Within PET-MAD-S 1.6 (machine-learned potential), TiWO₅ [Amm2, No. 38] is found to have a lowest ω_opt(Γ) (< 0 if imaginary) of -377.8 1/cm.